Calculated properties

Task: estimate the r2SCAN result for ordered Hf0.25Zr0.75S2 (C2/m, No. 12).
Answer: heat of formation -1.50 eV/atom

Q: What does PBEsol give for M'-TaDyO4?
A: The min. Dy–1NN distance is 2.282 Å and the maximum first-shell bond length around dysprosium is 2.505 Å.

Task: estimate the PET-OMat-S (machine-learned potential) result for TiLa4CAs4 (P-6m2, No. 187).
Answer: cell volume per atom 32.4 Å³/atom

Q: What does PET-MAD-S 1.6 (machine-learned potential) give for TiSrO3 (Amm2, No. 38) (ε = +1.6% along [100], all other strain components zero)?
A: The energy difference ΔE with respect to the unstrained lattice is 2.924 meV atom⁻¹ and the stress along the uniaxial loading direction (positive for tension) is 4.787 GPa.

Q: What does PBE give for Sn2InAu (P-3m1, No. 164) (remark: doubtful: it includes the strain energy of another functional's geometry)?
A: The heat of formation is -0.07 eV/atom.

Task: estimate the PBEsol result for AlInTe3 (R-3, No. 148).
Answer: density ρ 6.017 g/cm³, mean nearest-neighbour distance 2.788 Å, lattice parameter a 7.177 Å, c-axis length 19.47 Å and ⟨d_NN⟩ (Te site, 4-fold coordination) 2.881 Å

Task: estimate the PBE result for CaPbHf2O6 (Amm2).
Answer: direction-averaged hole mass m_h (harmonic mean) 0.584 m₀

Task: estimate the MS2 result for PtSi (P4/nmm, No. 129).
Answer: density of states at the Fermi level 0.117 states/eV per atom

Task: estimate the Tersoff (force field) result for ordered Si0.5Ge0.5 (Pmma, No. 51) (-3% biaxial strain in (010), no Poisson relaxation).
Answer: lowest optical phonon frequency at Γ (imaginary shown as negative) 176.0 cm-1

Task: estimate the HSE06 result for Rb2SbNbO6 (Fm-3m, No. 225).
Answer: computed minimum vertical band gap 3.532 eV

Q: What does revPBE give for TiZnCdSe4 (I-4, No. 82)?
A: The direction-averaged hole mass m_h (harmonic mean) is 0.786 m₀.

Task: estimate the MACE-MPA-0 (machine-learned potential) result for InB2P3 (Imm2).
Answer: bulk modulus 101 GPa